Relaxed structures from a DFT study of the reaction Ti(N(CH3)2)2Cl2* → Ti(N(CH3)2)2Cl* + Cl* on Al-terminated Al3Ti(110) precovered with 17.1 H per nm²

They can include metastable forms and reference structures, such as a clean host or a free molecule. Learned potentials proposed many of the starting structures, and made any amorphous part.

A slab (Al66H24Ti18), relaxed in rev-vdW-DF2 with the first 48 atoms held:
108
Lattice="10.842 0 0 -2.7105 12.9145 0 0 0 27.5" pbc="T T F"
Al 1.355 2.152 6
Al 4.066 2.152 6
Al 6.776 2.152 6
Al 9.487 2.152 6
Al -1.355 6.457 6
Al 1.355 6.457 6
Al 4.066 6.457 6
Al 6.776 6.457 6
Al -1.355 10.762 6
Al 1.355 10.762 6
Al 4.066 10.762 6
Al 6.776 10.762 6
Al 0 0 7.355
Ti 2.711 0 7.355
Al 5.421 0 7.355
Ti 8.132 0 7.355
Ti 0 4.305 7.355
Al 2.71 4.305 7.355
Ti 5.421 4.305 7.355
Al 8.132 4.305 7.355
Al 0 8.61 7.355
Ti 2.711 8.61 7.355
Al 5.421 8.61 7.355
Ti 8.131 8.61 7.355
Al 1.355 2.152 8.71
Al 4.066 2.152 8.71
Al 6.776 2.152 8.71
Al 9.487 2.152 8.71
Al -1.355 6.457 8.71
Al 1.355 6.457 8.71
Al 4.066 6.457 8.71
Al 6.776 6.457 8.71
Al -1.355 10.762 8.71
Al 1.355 10.762 8.71
Al 4.066 10.762 8.71
Al 6.776 10.762 8.71
Ti 0 0 10.066
Al 2.711 0 10.066
Ti 5.421 0 10.066
Al 8.132 0 10.066
Al 0 4.305 10.066
Ti 2.71 4.305 10.066
Al 5.421 4.305 10.066
Ti 8.132 4.305 10.066
Ti 0 8.61 10.066
Al 2.711 8.61 10.066
Ti 5.421 8.61 10.066
Al 8.131 8.61 10.066
Al 9.432 2.164 11.338
Al 6.723 2.137 11.388
Al 4.019 2.159 11.427
Al 4.06 6.476 11.409
Al 9.472 6.478 11.421
Al -1.363 10.767 11.41
Al 1.314 2.124 11.463
Al 1.346 6.415 11.461
Al 6.776 6.445 11.455
Al 4.06 10.74 11.455
Al 1.352 10.775 11.468
Al 6.769 10.779 11.457
Al 5.394 0.126 12.732
Al 10.806 0.144 12.746
Al 2.672 4.202 12.698
Al 5.39 8.585 12.7
Al -0.083 8.652 12.665
Al 8.1 4.173 12.77
Ti 5.394 4.349 12.76
Ti 2.628 8.597 12.809
Ti 8.08 8.628 12.757
Ti -0.018 4.279 12.891
Ti -0.008 12.905 12.87
Ti 5.399 12.911 12.914
H 9.389 5.069 13.811
Al 9.516 2.143 13.941
H 3.928 4.867 13.856
H 1.201 8.088 13.938
H 3.95 12.238 13.926
H -1.507 12.329 13.905
Al 6.679 2.281 14.062
Al 4.09 2.135 14.175
Al 1.131 6.248 14.239
Al 6.536 6.392 14.151
Al 3.823 6.716 14.201
Al -1.544 10.474 14.217
Al 6.637 10.546 14.221
Al 1.199 10.772 14.173
H 2.502 1.083 14.299
Al 9.193 6.845 14.258
Al 3.827 10.406 14.292
H 6.15 12.177 14.421
H 8.058 1.132 14.523
H 5.93 4.675 14.479
H 0.579 12.35 14.504
Al 1.338 2.492 14.552
H 0.484 4.549 14.639
H 3.156 8.631 14.574
H 8.351 8.556 14.567
H 5.545 1.82 15.311
H 3.075 2.942 15.262
H 2.491 6.099 15.322
H 7.89 6.13 15.277
H -0.256 6.88 15.295
H 5.166 6.88 15.294
H -0.156 10.212 15.264
H 5.198 10.209 15.341
H 8.003 10.988 15.336
H 2.537 11.069 15.337
H 0.944 1.952 16.018
